r2SCAN run on Zr4CuIn3 [P4/mmm], at the lattice parameters of Zr4AuIn3 finished: bulk modulus = 92 GPa
PET-OMAD-S (machine-learned potential) run on Tl2YBiS4 [Cmmm], 62% unlike-species pairs, P2/m ordering finished: volume = 24 Å³/atom
r2SCAN run on Mg4CuGa [I422] finished: volume = 19 Å³/atom
MVS run on Au [Fm-3m], +0.75% biaxial strain in the (111) plane finished: power reflection coefficient at 589 nm = 92.87 %, real refractive index (589 nm) = 0.211, extinction coefficient k at 589 nm = 3.225, real refractive index (193 nm) = 1.362, extinction coefficient k at 193 nm = 1.204 [measured: unstrained Au (Fm-3m): refractive index = 0.18 (at 590 nm, electropolished)]
r2SCAN run on CoPtNi6 [P-6m2] finished: volume = 11 Å³/atom
SCAN+rVV10 run on CoCuO4 [I41md], at the lattice parameters of IrCuO4 finished: magnetization M = 0.7 μB/atom
r2SCAN run on Nb6InGa [Pm-3], +1.2% uniaxial strain along [111] finished: unit-cell edge length a = 5.237 Å, mass per unit volume = 8.578 g/cm3, average nearest-neighbor distance ⟨d_NN⟩ = 2.636 Å, average Poisson strain = -0.469 %
MS2 run on AgRu [Pm-3m] finished: volume = 15 Å³/atom
LDA run on K2CuAuC4 [P4/mmm] finished: wavenumber of the lowest-lying optical phonon at the Brillouin zone centre (negative if imaginary) = 55.12 cm⁻¹
r2SCAN run on TiMnFe4 [F-43m], [001], [110] shear strain component = +2.25% (remark: doubtful) finished: density of states within about 0.2 eV of the Fermi energy = 0.424 states/eV per atom, spin polarization around the Fermi energy = 38.22 %, maximum local spin moment = 3.598 μB
r2SCAN run on Ti6NiAl [Pm-3], +0.5% biaxial strain parallel to (001) finished: volume = 16 Å³/atom
PBEsol run on PbZn4S3Se2 [I4mm] finished: computed energy band gap = 0.0 eV
LDA run on KLaHfTiO6 [F-43m] (remark: doubtful) finished: hole eff. mass (directional harmonic avg.) = 1.260 m₀
HSEsol run on Mo2Pd2GeSi [Pmc21] finished: volume = 14 Å³/atom
WC run on Rb2PdHg2Cl8 [C2/m] (remark: doubtful: it relaxed to a cell whose proportions differ from the given one's by over 8%) finished: formation energy = -1.4 eV atom⁻¹
r2SCAN run on Cu2Al [C2/c] finished: mass per unit volume = 6.903 g/cm3, average nearest-neighbor distance ⟨d_NN⟩ = 2.542 Å, unit-cell edge length a = 7.709 Å, cell parameter along the b axis = 4.526 Å, unit cell dimension c = 5.114 Å, interaxial angle β in the conventional cell = 123.8 °